compound  symmetry  theory  result
monoclinic Sc$_3$Se$_4$  C2/m  r²SCAN, quasi-harmonic to first order  mean linear thermal expansion coefficient at 300 K from r2SCAN 12.9 10⁻⁶/K; r2SCAN average linear TEC in the range 300–1000 K 13.7 10⁻⁶/K; average Grüneisen parameter at 300 K (r2SCAN) 1.28; constant-volume thermal pressure coefficient at 300 K from the r2SCAN functional 2.19 MPa/K
orthorhombic germanium difluoride  P2$_1$2$_1$2$_1$  hybrid DFT (HSE06)  calculated minimum direct band gap 5.58 eV; calculated band gap with SOC 5.18 eV